{"compound": "CsRbSr2As2", "space_group": "P4mm", "method": "r²SCAN+rVV10", "mean Bader basin volume (Cs) [Å³]": 44.5, "mean Bader basin volume (Rb) [Å³]": 35.0, "mean Bader basin volume (Sr) [Å³]": 22.3, "mean Bader basin volume (As) [Å³]": 56.5}
{"compound": "InAu3Sr2", "space_group": "No. 69", "method": "DFT (r2SCAN)", "mean Bader basin volume (Sr) [Å³]": 19.5, "mean Bader basin volume (Au) [Å³]": 31.1, "mean Bader basin volume (In) [Å³]": 27.3}
{"compound": "Sc2HfPd3Ge3", "space_group": "Amm2", "method": "DFT (r2SCAN)", "mean Bader basin volume (Sc) [Å³]": 11.0, "mean Bader basin volume (Hf) [Å³]": 14.4, "mean Bader basin volume (Pd) [Å³]": 19.7, "mean Bader basin volume (Ge) [Å³]": 19.2}
{"compound": "K2Pb3(CO3)3F2", "space_group": "P63/mmc", "method": "r²SCAN+rVV10", "mean Bader basin volume (K) [Å³]": 18.9, "mean Bader basin volume (Pb) [Å³]": 20.2, "mean Bader basin volume (C) [Å³]": 3.4, "mean Bader basin volume (O) [Å³]": 14.7, "mean Bader basin volume (F) [Å³]": 16.9}
{"compound": "Pd2AgS", "space_group": "P21/c", "method": "DFT (r2SCAN)", "mean Bader basin volume (Pd) [Å³]": 16.5, "mean Bader basin volume (Ag) [Å³]": 17.0, "mean Bader basin volume (S) [Å³]": 15.8}
{"compound": "Ga3Zn4AgBa2", "space_group": "No. 115", "method": "DFT (r2SCAN)", "mean Bader basin volume (Ba) [Å³]": 26.3, "mean Bader basin volume (Ag) [Å³]": 23.1, "mean Bader basin volume (Zn) [Å³]": 19.4, "mean Bader basin volume (Ga) [Å³]": 22.9}
{"compound": "BaSrAl4O8", "space_group": "Imm2", "method": "DFT (r2SCAN)", "mean Bader basin volume (Ba) [Å³]": 25.4, "mean Bader basin volume (Sr) [Å³]": 16.5, "mean Bader basin volume (Al) [Å³]": 3.5, "mean Bader basin volume (O) [Å³]": 17.2}
{"compound": "HfRb2Br2F4", "space_group": "No. 139", "method": "r²SCAN+rVV10", "mean Bader basin volume (Rb) [Å³]": 27.5, "mean Bader basin volume (Hf) [Å³]": 10.6, "mean Bader basin volume (Br) [Å³]": 44.4, "mean Bader basin volume (F) [Å³]": 17.8}
{"compound": "Al5PtFe4", "space_group": "No. 123", "method": "DFT (r2SCAN)", "mean Bader basin volume (Fe) [Å³]": 17.8, "mean Bader basin volume (Pt) [Å³]": 23.5, "mean Bader basin volume (Al) [Å³]": 6.4}
{"compound": "SnMoHf2", "space_group": "No. 123", "method": "DFT (r2SCAN)", "mean Bader basin volume (Hf) [Å³]": 15.8, "mean Bader basin volume (Mo) [Å³]": 22.1, "mean Bader basin volume (Sn) [Å³]": 25.4}
{"compound": "Cd2OSe", "space_group": "No. 62", "method": "DFT (r2SCAN)", "mean Bader basin volume (Cd) [Å³]": 18.5, "mean Bader basin volume (O) [Å³]": 14.8, "mean Bader basin volume (Se) [Å³]": 29.5}
{"compound": "InPt4Ba2Sb3", "space_group": "No. 115", "method": "DFT (r2SCAN)", "mean Bader basin volume (Ba) [Å³]": 25.2, "mean Bader basin volume (Pt) [Å³]": 25.7, "mean Bader basin volume (In) [Å³]": 19.7, "mean Bader basin volume (Sb) [Å³]": 23.1}
{"compound": "IrSnCuS4", "space_group": "No. 74", "method": "DFT (r2SCAN)", "mean Bader basin volume (Cu) [Å³]": 15.0, "mean Bader basin volume (Sn) [Å³]": 14.4, "mean Bader basin volume (Ir) [Å³]": 15.7, "mean Bader basin volume (S) [Å³]": 21.6}
{"compound": "W3Mo3B4", "space_group": "Amm2", "method": "DFT (r2SCAN)", "mean Bader basin volume (W) [Å³]": 13.7, "mean Bader basin volume (Mo) [Å³]": 12.5, "mean Bader basin volume (B) [Å³]": 9.0}
{"compound": "Ba2Nb2TeO10", "space_group": "Pbca", "method": "DFT (r2SCAN)", "mean Bader basin volume (Ba) [Å³]": 24.8, "mean Bader basin volume (Nb) [Å³]": 9.3, "mean Bader basin volume (Te) [Å³]": 8.5, "mean Bader basin volume (O) [Å³]": 14.9}
{"compound": "Ru5Hf4Mg", "space_group": "No. 123", "method": "DFT (r2SCAN)", "mean Bader basin volume (Mg) [Å³]": 5.4, "mean Bader basin volume (Hf) [Å³]": 12.8, "mean Bader basin volume (Ru) [Å³]": 21.8}
{"compound": "Ni2CaP2", "space_group": "No. 139", "method": "DFT (r2SCAN)", "mean Bader basin volume (Ca) [Å³]": 11.9, "mean Bader basin volume (Ni) [Å³]": 12.0, "mean Bader basin volume (P) [Å³]": 17.3}
{"compound": "SrNi2Bi2", "space_group": "P21/m", "method": "DFT (r2SCAN)", "mean Bader basin volume (Sr) [Å³]": 19.5, "mean Bader basin volume (Ni) [Å³]": 17.4, "mean Bader basin volume (Bi) [Å³]": 29.4}
{"compound": "double perovskite OsSm2LiO6", "method": "DFT (r2SCAN)", "mean Bader basin volume (Li) [Å³]": 2.9, "mean Bader basin volume (Sm) [Å³]": 14.8, "mean Bader basin volume (Os) [Å³]": 10.4, "mean Bader basin volume (O) [Å³]": 12.6}
{"compound": "Rh3Zn8", "space_group": "C2/m", "method": "DFT (r2SCAN)", "mean Bader basin volume (Rh) [Å³]": 17.5, "mean Bader basin volume (Zn) [Å³]": 12.0}
{"compound": "Ba2AgTl3", "space_group": "Cm", "method": "DFT (r2SCAN)", "mean Bader basin volume (Ba) [Å³]": 30.1, "mean Bader basin volume (Ag) [Å³]": 29.9, "mean Bader basin volume (Tl) [Å³]": 35.4}
{"compound": "Ra(OH)Br·2H2O", "space_group": "No. 129", "method": "r²SCAN+rVV10", "mean Bader basin volume (Ra) [Å³]": 28.9, "mean Bader basin volume (O) [Å³]": 16.6, "mean Bader basin volume (H) [Å³]": 1.8, "mean Bader basin volume (Br) [Å³]": 38.5}
{"compound": "Sn6GaIn8", "space_group": "No. 148", "method": "DFT (r2SCAN)", "mean Bader basin volume (In) [Å³]": 27.0, "mean Bader basin volume (Ga) [Å³]": 19.6, "mean Bader basin volume (Sn) [Å³]": 29.6}
{"compound": "Ta2AcCs3O8", "space_group": "No. 164", "method": "DFT (r2SCAN)", "mean Bader basin volume (Cs) [Å³]": 36.3, "mean Bader basin volume (Ac) [Å³]": 22.3, "mean Bader basin volume (Ta) [Å³]": 12.0, "mean Bader basin volume (O) [Å³]": 19.8}